DFT results

Pb₃S₂Se (Immm), (100) slab, 10.5 Å slab by optPBE-vdW → conduction band minimum below the vacuum level 4.48 eV
AcFBrI, S_F in a sheet, 1 of 9 replaced by HSE06 (remark: doubtful) → conduction band minimum below the vacuum level 5.52 eV
Mg2ZnTe3 (Cc), (010) surface, 13.4 Å film by HSEsol → conduction band minimum below the vacuum level 3.29 eV
Cs₂SrPb₂Se₄ (C2/m), (100) slab, 8.3 Å slab by r²SCAN → conduction band minimum below the vacuum level 2.67 eV
RbGaSbH (P3m1), (112̄0) slab, 8.7 Å slab by GGA-PBEsol → conduction band minimum below the vacuum level 2.78 eV
AlVO4 (Cmcm), (110) surface, 9.1 Å film by GGA-PBEsol → conduction band minimum below the vacuum level 6.55 eV
BiTe₂Br₄ (P1̄), isolated sheet, layer count 1 by rVV10 → conduction band minimum below the vacuum level 5.68 eV
VAlO3 (P21/m), (100) surface, 14.7 Å film by HSE06 (remark: not the ground state) → conduction band minimum below the vacuum level 3.54 eV
CaBiS2Br (C2/m), (110) surface, 7.7 Å film by vdW-DF3-opt2 → conduction band minimum below the vacuum level 4.13 eV
InAl₂NP₂ (Imm2), (100) slab, 7.5 Å slab by GGA-PBEsol → conduction band minimum below the vacuum level 4.00 eV
Cu₂TeBr₆ (R3̄), isolated sheet, 2 monolayers by HSE06+D3 → conduction band minimum below the vacuum level 4.20 eV
CsPdTe (C2/m), (010) slab, 4.6 Å slab by HSE06 → conduction band minimum below the vacuum level 2.72 eV